r2SCAN predicts that GaAlS3 [Cc] has a static dielectric constant of 8.6.
CAM-B3LYP predicts that MgCdZn2Se4 [I-42m] has a shear modulus (Hill average) of 24.98 GPa, a Young's modulus (Hill average) of 65.48 GPa, an elastic constant C11 of 77.21 GPa, an elastic constant C12 of 46.87 GPa, an elastic constant C13 of 47.23 GPa and an elastic constant C33 of 81.16 GPa.